compound	symmetry	case	theory	remark	result
Mg6Pd2Zn	P-3m1	Ag substituting for Mg (next to 3 Mg, 3 Pd and 1 Zn), 1 in 24	PBEsol	doubtful: the cell, or its vacuum, may be too small for this result	energy of substitution -0.19 eV
Cs2InBiI6	R-3	(10-10) surface, 5.1 Å film	HSE06	-	ionization potential 5.40 eV